## Ta3W5 (Im-3m)
r²SCAN results
density of states within about 0.2 eV of the Fermi level: 0.499 states/eV per atom

## La2In2TeSe3 (Pm, monoclinic)
PET-OMAD-S (machine-learned potential) results
bulk modulus: 54 GPa

## Zr2NbC3 (zirconium niobium carbide) (I4/mmm, tetragonal)
r2SCAN+rVV10 results
volume: 12 Å³ per atom

## In2STe2 (I4_1md, tetragonal)
AM05 results
calculated band gap: 1.1 eV

## HfSnO4 (hafnium tin oxide) (P2_1/m, monoclinic)
PET-OMAD-S (machine-learned potential) results
volume: 11 Å³ per atom

## SrGeN2 (I-42d, tetragonal)
GLLB-SC results
electron effective mass: 0.33 electron masses

## Cu6Ga2N (copper gallium nitride) (Fm-3m, cubic)
DFT-LDA results
remark: doubtful
density of states within about 0.2 eV of the Fermi level: 0.391 states/eV per atom

## MoCu4Al intermetallic (Cmmm, orthorhombic)
GGA-PBEsol results
lowest optical phonon at the zone centre (negative if imaginary): 145.4 cm⁻¹
electron-phonon coupling constant λ: 0.455
electrons' mean free path at 300 K: 6.185 nm

## Pd2PtTeS4Se (P1)
r2SCAN+D3(BJ) results
mean distance from Pd to its 6 nearest neighbours: 2.473 Å

## RuIr2 intermetallic (P-3m1, trigonal)
HSE results
density of states within about 0.2 eV of the Fermi level: 0.641 states/eV per atom
mean Fermi velocity: 8.667 10⁵ m/s

## Zr2AuGa intermetallic (I4/mmm, tetragonal)
r²SCAN results
remark: doubtful
Drude plasma energy (mean over directions): 5.081 eV
Drude plasma energy (in the basal plane): 5.505 eV

## AuAlS2 (gold aluminum sulfide) (P2/c, monoclinic), under uniaxial strain of +2.25% in the [001] direction, other dimensions fixed
r2SCAN+rVV10 results
energy relative to the unstrained cell: 4.087 meV/atom
uniaxial stress, positive in tension: 3.058 GPa